Computed values

When an O atom (bonded to 1 In and 2 Ga; 3.28 Å from the defect) at an O vacancy (charge +2; the missing O was bonded to 2 In and 1 Zn; nearest metals In at 2.3 Å, In at 2.6 Å, Zn at 2.8 Å, Ga at 2.9 Å and Ga at 3.4 Å) in amorphous In-Ga-Zn-O (In:Ga:Zn = 3:2:1) is calculated with LAK on r²SCAN geometries (remark: such values missed their lab check; a learned potential made the glass), the quadrupole coupling C_Q of ¹⁷O is 4.19 MHz.

When the gas-phase reaction cyclo[CH2CH2CH2CH2CHCH] → chd + H2 (chd: 1,3-cyclohexadiene) is calculated with r²SCAN-D4//PBE0-D3(BJ) (remark: not checked against measurements), the reaction enthalpy at 298 K is 113.7 kJ/mol.

We ran scalar-relativistic MP2 on a two-atom system of uncharged Be and N in free space (lowest electronic state found, relative to the separated-atom limit) (remark: not checked against measurements) and found that its interaction energy (0.05 Å apart) is 5947.0 eV, its interaction energy (0.07 Å apart) is 3829.7 eV, its interaction energy (0.1 Å apart) is 2328.9 eV, its interaction energy (0.125 Å apart) is 1667.2 eV, its interaction energy (0.15 Å apart) is 1243.5 eV and its interaction energy (0.2 Å apart) is 742.5 eV.

When a Si atom (bonded to 4 O at 1.60 to 1.65 Å; 2.5 Å into the amorphous SiO2 from the Si0.5Ge0.5/SiO2 interface at the channel's lower face) in a stack of HfO2/SiO2 on Si0.5Ge0.5(001) strained to Si is calculated with HSE06 (remark: one small model of the interface; the alloy is an ordered stand-in), the intrinsic-atomic-orbital (IAO) charge of Si (ground state) is 1.80 e.

We ran B2GP-PLYP-D3(BJ)//ωB97X-D3(BJ) on the gas-phase ion-pair formation e⁻ + Ga(OH)2 → Ga(OH)⁺ + OH⁻ + e⁻ (remark: not checked against measurements) and found that its thermochemical threshold energy at 0 K is 9.99 eV.

We ran r²SCAN on HSE06 geometries on Fe substituting for In in bixbyite diindium trioxide (charge +1, spin 2, on the In site with 6 O at a mean 2.19 Å, about C2 symmetry, nucleus: O with 1 Fe at 1.87 Å and 3 In at 2.29 to 2.39 Å, 1.87 Å from the atom with the most spin, mean of 2 alike) (remark: in a test radical the isotropic part was over 25% off the all-electron value) and found that its isotropic ¹⁷O hyperfine coupling a is -6.37 MHz and its axial ¹⁷O hyperfine coupling b (A∥ = a + 2b) is 3.94 MHz.

When the removal of one surface atom as Ru(g) on initially clean Ru(101̄0) after adsorption of 6.5 O atoms per nm² (surface area of 0.92 nm² per cell) is calculated with RPBE//r²SCAN+rVV10 (remark: not checked against measurements; an upper bound; r2SCAN+rVV10's magnetism here may be an artefact), the removal energy (at the easiest site found, with any ligands taken from the surface) is 6.81 eV.

We ran ωB97M-V//ωB97X-D3(BJ) on gaseous TiH2 (name: titanium dihydride) (remark: not checked against measurements; a ground state's spin is unsure; not a one-electron transition, so may not be a spectrum's first strong band) and found that its anion vertical detachment energy is 0.63 eV.

When H at an interstitial site in amorphous In-Ga-Zn oxide (In:Ga:Zn = 2:2:1 at. ratio) (168-atom supercell, sample 7, E_F at the CBM, referenced to ½H₂) is calculated with HSE06 (remark: a learned potential made the glass; the activation energy is too high, to judge by measurements), the lowest formation energy plus long-range migration barrier (charge +1) is 0.31 eV.

We ran HSE06 on r²SCAN geometries on a Zn atom (bonded to 4 O; 3.44 Å from the defect) at interstitial H (charge -1; as H on metal; nearest metals Zn at 1.6 Å, Zn at 1.7 Å, In at 3.3 Å, Zn at 3.4 Å and Zn at 3.4 Å) in amorphous InGaZnO4 of low density (5.24 g/cm³) (remark: such values missed their lab check; a learned potential made the glass; usually not the lowest form at this charge) and found that its quadrupole coupling C_Q of ⁶⁷Zn is -19.0 MHz.

We ran r²SCAN+rVV10//rev-vdW-DF2 on Al(acac)Cl₂* → Al(acac)Cl* + Cl* on the Al/Rh-terminated RhAl(110) surface (acac: acetylacetonate) (remark: the same calculation in rev-vdW-DF2 missed its lab check) and found that its activation barrier from the adsorbed reactant is 0.40 eV and its energy of the transition state relative to the gas-phase reactant is -1.57 eV.

When the complex formed by Al on a lattice site and O at an interstitial site in elemental silicon-I (lowest formation energy configuration for each q) is calculated with HSE06 (remark: it may have changed its form), the change in formation energy at -2% biaxial strain in the (001) plane in the most favourable orientation (charge -1, Fermi level at the valence band top) is 135 meV, the change in formation energy at +2% biaxial strain in the (001) plane in the most favourable orientation (charge -1, Fermi level at the valence band top) is -437 meV and the change in formation energy at +1% strain under uniaxial stress along [110] in the most favourable orientation (charge -1, Fermi level at the valence band top) is -146 meV.